Computed values

With PET-OMat-S (machine-learned potential), we obtain for the (010) surface of CdHgS2 (Pmc21) (7.2 Å film) a surface energy of 0.2 J/m².

With DFT (PBEsol), we obtain for the (101) surface of Ca9In4 (I4/m) (14.7 Å film) a surface energy of 0.7 J/m².

Calculations on a (11-20)-oriented trigonal RhCoCu2Al6 surface (P3m1, No. 156) (8.1 Å slab) with PET-OMat-S (machine-learned potential) yield a surface energy of 1.4 J/m².

With HSEsol, we obtain for a (100)-oriented orthorhombic ZrRh2 surface (Pnma, No. 62) (11.1 Å slab) (remark: doubtful: it includes the strain energy of another functional's geometry) a surface energy of 2.4 J/m².

Calculations on the (11-20) surface of HfPdNiAl (P-6m2) (6.2 Å film) with HSE06 hybrid DFT (remark: doubtful: it includes the strain energy of another functional's geometry) yield a surface energy of 2.0 J/m².

Calculations on a (10-10)-oriented hexagonal PtAu surface (P6_3/mmc, No. 194) (9.7 Å slab) with EAM (force field) (remark: doubtful: this method may have relaxed the cell to another structure than the given one) yield a surface energy of 1.3 J/m².

Calculations on a (101)-oriented tetragonal Ta4GeSi surface (P4/mcc, No. 124) (3.9 Å slab) with r2SCAN+SOC (remark: doubtful: it includes the strain energy of another functional's geometry) yield a surface energy of 2.4 J/m².

With r2SCAN meta-GGA, we obtain for a (010)-oriented orthorhombic CoNiAs surface (Pnma, No. 62) (3.5 Å slab) a surface energy of 1.4 J/m².

With r2SCAN meta-GGA, we obtain for a (110)-oriented tetragonal RuNiCuAl2 surface (I4mm, No. 107) (6.3 Å slab) a surface energy of 2.0 J/m².

Calculations on a (010)-oriented orthorhombic SrCaAuAl surface (Amm2, No. 38) (8.7 Å slab) with r2SCAN+SOC (remark: doubtful: it includes the strain energy of another functional's geometry) yield a surface energy of 0.7 J/m².

Calculations on the (10-10) surface of SrAu2In (P63/mmc) (12.4 Å film) with r2SCAN+SOC (remark: doubtful: it includes the strain energy of another functional's geometry) yield a surface energy of 0.9 J/m².

With r2SCAN+SOC, we obtain for a (110)-oriented tetragonal platinum surface (I4/mmm, No. 139) (11.9 Å slab) (remark: doubtful: it includes the strain energy of another functional's geometry) a surface energy of 1.5 J/m². When Pt (Fm-3m) is measured, the mean surface energy is 2.28 J/m² (polycrystal).

Calculations on the (100) surface of In5P2As3 (I-4m2) (6.4 Å film) with DFT (PBEsol) yield a surface energy of 0.6 J/m².

Calculations on a (100)-oriented orthorhombic Zr2CSi surface (Pmn2_1, No. 31) (4.8 Å slab) with DFT (PBEsol) yield a surface energy of 2.1 J/m².

Calculations on the (100) surface of LaZrCu (Cmcm) (10.1 Å film) with r2SCAN+SOC (remark: doubtful: it includes the strain energy of another functional's geometry) yield a surface energy of 1.2 J/m².

With HSE06 hybrid DFT, we obtain for the (001) surface of InBr2 (Pnna) (10.3 Å film) a surface energy of 0.0 J/m².

Calculations on a (010)-oriented monoclinic Cu2ZnSiSSe3 surface (Cm, No. 8) (15.4 Å slab) with PET-OMat-S (machine-learned potential) yield a surface energy of 0.4 J/m².

Calculations on the (010) surface of CaMg2S3 (Immm) (5.4 Å film) with PET-OMat-S (machine-learned potential) yield a surface energy of 0.3 J/m².

Calculations on a (11-20)-oriented rhombohedral TaCoNiSi3 surface (R3m, No. 160) (9.6 Å slab) with HSE06 hybrid DFT (remark: doubtful: it includes the strain energy of another functional's geometry) yield a surface energy of 2.2 J/m².

With DFT (PBEsol), we obtain for a (100)-oriented tetragonal ScNbSi surface (I4/mmm, No. 139) (7.7 Å slab) a surface energy of 2.1 J/m².

With HSEsol, we obtain for a (110)-oriented tetragonal Ti3Cu2 surface (I4/mmm, No. 139) (8.7 Å slab) (remark: doubtful: it includes the strain energy of another functional's geometry) a surface energy of 2.0 J/m².

Calculations on a (100)-oriented tetragonal FeAuZn surface (P4/nmm, No. 129) (11.8 Å slab) with HSE06 hybrid DFT (remark: doubtful: it includes the strain energy of another functional's geometry) yield a surface energy of 1.3 J/m².

Calculations on the (100) surface of YMn2GeSi (I4mm) (3.9 Å film) with MACE-MPA-0 (machine-learned potential) yield a surface energy of 1.7 J/m².

With HSE06 hybrid DFT, we obtain for a (001)-oriented tetragonal CoPd2 surface (I4/mmm, No. 139) (22.2 Å slab) (remark: doubtful: it includes the strain energy of another functional's geometry) a surface energy of 1.1 J/m².